First-principles data

Formula & Space group & Case & Functional & Remark & Result \\
\hline
CdZnSe2 & I-42d & (102) surface, ending in Se over Cd2Zn2Se2, from the bulk band edges & HSE06 & - & ionization energy 6.28 eV \\
tetragonal SrMgSbF & P4/nmm & antimony on the fluorine site (Sb$_\text{F}$), under the most favorable growth conditions for the defect & r2SCAN with HSE06 band edges & - & formation energy with Fermi level in mid gap 3.38 eV \\
monoclinic Ba$_{2}$Ti$_{4}$O$_{9}$F$_{2}$ & C2/m & fluorine on the oxygen site (F$_\text{O}$), on the 4i (0.12, 0, 0.35) site & r2SCAN with HSE06 band edges & further charges may be stable & zero phonon line (hole capture at charge 0) 3.54 eV; relaxation energy (hole capture at charge 0) 0.86 eV; mean phonon energy (hole capture at charge 0) 83 meV; lower bound on the Huang Rhys factor (hole capture at charge 0) 10.3; classical barrier to nonradiative capture (hole capture at charge 0) 2.10 eV; emission peak if radiative (hole capture at charge 0) 2.68 eV \\
orthorhombic Ir$_{2}$Si & Pnma & (101) facet, top layer Ir, then Si & r2SCAN & - & outer atoms move out from slab middle (Ir) -0.47 Å \\
cubic Ni$_{2}$Sc$_{2}$O$_{7}$ & Fd$\bar{3}$m & oxygen vacancy (V$_\text{O}$), on the 48f position with (x, y, z) = (0.34, 0.12, 0.12) & r2SCAN with HSE06 band edges & - & transition level above valence band (+2/+1) 0.96 eV; transition level below conduction band (+2/+1) 1.04 eV; transition level above valence band (+1/0) 1.09 eV; transition level below conduction band (+1/0) 0.91 eV \\
triclinic copper(II) hexafluoroantimonate (CuSb$_{2}$F$_{12}$) & P$\bar{1}$ & (100) facet, top layer F, then F & r2SCAN+rVV10 & - & tensile surface stress averaged over directions 0.2 N/m \\
wurtzite GaN & P63mc & Cd on Ga's site next to Sc on Ga's site & HSE06 & - & binding energy (positive if they attract) (Fermi level at the valence band's top) 0.04 eV; binding energy (positive if they attract) (Fermi level at mid-gap) 0.06 eV; binding energy (positive if they attract) (Fermi level at the conduction band's bottom) 0.06 eV; binding energy (positive if they attract) (between neutral defects) 0.04 eV \\
La₃ZnAlS₇ & P6₃, No. 173 & Al vacancy (V_Al) & r2SCAN with HSE06 band edges & further charges may be stable & zero phonon line (hole capture at charge 0) 1.71 eV; relaxation energy (hole capture at charge 0) 1.16 eV \\